Computed values

Sc2NiSi2 (C2/m)
functional: r2SCAN+rVV10
formation energy: -0.91 eV/atom